r2SCAN run on CsHgNi3Se2 [R-3m] finished: volume per atom = 25 Å³ per atom
HSE06 run on AlInO6Te [R3] finished: volume per atom = 12 Å³ per atom
r2SCAN run on Dy3WO6(BO3) [P63] finished: d_h = 2.3 pC/N, algebraically smallest principal piezoelectric strain constant under a polar-axis field = 0.5 pC/N, largest shear component of the piezoelectric tensor d_ij = 10.8 pC/N, maximum thickness-shear mode (TSM) coupling k² = 5.3 %
r2SCAN run on GaZr2 [I4/mcm] finished: α²F-weighted log-average phonon energy from r2SCAN = 15.4 meV, r2SCAN London penetration depth λ_L in the clean limit = 60 nm, superconducting coherence length in the clean limit = 168 nm, r2SCAN superconducting gap anisotropy on the Fermi surface = 42 %, λ⟨ω²⟩ (r2SCAN) = 161 meV²